α-cristobalite SiO2(101) with a surface OCH3 density of 4.9 nm⁻², surface O atom (bonded to H and Si; donating an H bond to O; 1.2 Å below the adsorbate-free surface's top heavy atom) beside reacted H2O (split into CH4O (with CH3 from the slab, with no bond to the surface) and H (on O)), surface concentration Γ = 0.61 nm⁻² by r2SCAN+rVV10 (remark: other products may be lower) => bond length O-H 0.99 Å, bond length O-Si 1.61 Å, hydrogen-bond length from H to its acceptor (donated to O) 1.72 Å
hydroxylated wurtzite ZnO(0001), with 5.6 bridging OH per nm², O atom (in OH; bonded to H, and to 3 Zn of the surface) of reacted HCOOH (split into OH (on Zn) and CHO (on O and Zn)), coverage 0.92 per nm² by r2SCAN+rVV10 (remark: the slab has an unscreened polarization field; other products may be lower) => bond length O-H 0.96 Å, shortest bond length O-Zn (to the surface) 2.11 Å, longest bond length O-Zn (to the surface) 2.16 Å, height above the adsorbate-free surface's top heavy atom 0.0 Å